PBEsol predicts that polar Pca2₁ ZrO2 containing Al on 6.25% of cation sites together with compensating O-site vacancies on 1.56% of O sites (clamped to the polar phase's (111) plane at -1% biaxial strain, in its own lowest orientation, one quasi-random Zr30Al2O63 cell) (remark: not checked against measurements; the best-oriented polar phase is strongly distorted) has a calculated band gap (counting any defect levels) of 3.63 eV.

PBE0-D3(BJ)//ωB97X-D3(BJ) predicts that the dissociative attachment process e + MoOF3 → O⁻ + MoF3 in the gas phase (remark: not checked against measurements) has a thermochemical threshold energy at 0 K of 4.42 eV.

r2SCAN predicts that R3m InGaZnO4 with 11.1% of the Ga atoms replaced by W (1.4×10²¹ cm⁻³) (crystal with Ga and Zn in separate layers, periodic array of neutral dopants, at the undoped r2SCAN lattice, site symmetry m, no spin-orbit coupling) (remark: not checked against measurements; another form is close in energy, and other methods may prefer it) has a Fermi level above the conduction band edge of 1.293 eV.

TASK on r2SCAN geometries predicts that ZnO (P63mc) with Br on 6.25% of the O sites (2.6×10²¹ cm⁻³) (periodic array of neutral dopants, at the undoped r2SCAN lattice, no spin-orbit coupling) (remark: not checked against measurements) has a band velocity relative to the undoped band's (corrected for the array's band folding, at the Fermi surface) of 0.98, a spectral weight kept by the unfolded band (at the Fermi surface) of 80 %, a share of the band on Br (at the Fermi surface) of 1.7 % and a share of the band on the replaced atom before doping (at the Fermi surface) of 3.6 %.

r2SCAN on r2SCAN+rVV10 geometries predicts that the adsorbed product of the step O-SiMe3* + Al2Me6 → O-Al2Me5* + SiMe4 (earlier: SiMe3(NMe2) binds at O-H and loses NMe2 as HNMe2) on (0001)-oriented α-Al2O3 with its surface hydroxylated to 15.3 bridging OH per nm² (coverage 0.73 per nm²) (remark: the product may have lower forms) has a shift of the vacuum level by the adsorbate (relative to the adsorbate-free surface) of 0.87 eV.

r2SCAN+rVV10 gives the etch step HBr(g) → Br (on 1 Zr) + H (on 1 N) (HBr splitting its H-Br bond, starting over Zr and N) on bare ZrN(100) (1.36 nm² cell) a zero-point correction to the reaction energy (from the separated reactants to the product) of 0.13 eV.

RPBE//rev-vdW-DF2 predicts that the reaction Al(iPr-amd)(CH3)* → Al(iPr-amd)* + CH3* on Al/Ni-terminated NiAl(110) (iPr-amd: N,N'-diisopropylacetamidinate) has an activation barrier from the adsorbed reactant of 0.44 eV.

r2SCAN on r2SCAN+rVV10 geometries gives Ca in place of Ga at the 180° domain wall on (10-10) in wurtzite GaN (the zigzag inversion boundary IDB*, charge -1, one defect per 99 Å² of wall) (remark: not checked against measurements; uncorrected for its images' field, which can attract the wall) a binding energy to the wall (positive if they attract) of 0.195 eV and a size of its energy difference between the two domains of 0.000 eV.